According to DFT (r2SCAN), a (10-10)-oriented surface of α-scandium has a workfunction of 3.50 eV. When Sc (hcp, P63/mmc) is measured, the work function is 3.5 eV. At the DFT (r2SCAN) level, K2BeSe2 in No. 72 shows a net magnetization of 0.00 μB/atom. At the DFT (r2SCAN) level, a (104)-oriented surface of ThCu2Si2 in No. 139 shows a surface energy σ of 1.47 J/m². According to r2SCAN+rVV10, against HSE06's band edges, the point defect Al_i in ordered Sb2Se1.5S1.5 in No. 26 has a depth of the defect's deepest level from the nearer band edge of 0.49 eV. At the r2SCAN+rVV10 level, a (001)-oriented surface of TiNbN2 in No. 123 shows a surface energy σ of 1.76 J/m². At the r2SCAN+rVV10 level, a (110)-oriented surface of double perovskite barium magnesium tungstate in No. 225 (remark: about 1.9 eV less on a face of like energy) shows an electron affinity χ from a semilocal functional of 2.97 eV and an ionization energy (IE) calculated with a semilocal XC functional of 6.30 eV. According to DFT (r2SCAN), a (301)-oriented surface of Mg8Tl in No. 139 (remark: on (301), next to Mg) has a kinetic barrier to dissociative adsorption of H2 gas with the r2SCAN meta-GGA of 0.812 eV, a H2 dissociated-state energy with the fragments next to each other (r2SCAN meta-GGA) of -0.25 eV and a r²SCAN transition state energy for dissociative chemisorption of H2 of 0.81 eV. According to r2SCAN+rVV10, a (211)-oriented surface of NdCu4Ag in No. 216 has a surface energy σ of 1.69 J/m². According to DFT (r2SCAN), a (110)-oriented surface of LiAgO in No. 139 has a surface energy σ of 0.44 J/m². At the DFT (r2SCAN) level, the (111) surface of W in Pm-3n shows a workfunction of 4.33 eV. When W (Im-3m) is measured, the work function is 4.4 eV (single crystal, (111) face, clean surface). According to RPBE, a (114)-oriented surface of Ti5In2Al in No. 139 has a hydrogen adsorption energy calculated with the RPBE functional of -1.13 eV, a ΔE_ads(OH) at the RPBE level of -2.295 eV and a RPBE-calculated ΔE_ads(H) − ΔE_ads(OH) of 1.17 eV. According to the study of doping limits (r2SCAN, against HSE06's band edges), SrAlSiN3 in No. 4 has an n-type doping limit (E_CBM − EF) of 1.53 eV and a p-type doping limit above the VBM of 0.81 eV.